| formula | case | functional | remark | thermodynamic transition level ε(0/-1) relative to the valence band maximum of amorphous La2O3 [eV] |
|---|---|---|---|---|
| O-deficient site (V_O) with 2 F added, close to the a-La2O3/a-SiO2 interface | 0.5 Å into the a-La2O3 from interface 1 | HISS | one site in one model; a metastable level in HSE06; the glass itself may hold the carrier; the same calculation in HSE06 missed its lab check | 5.31 |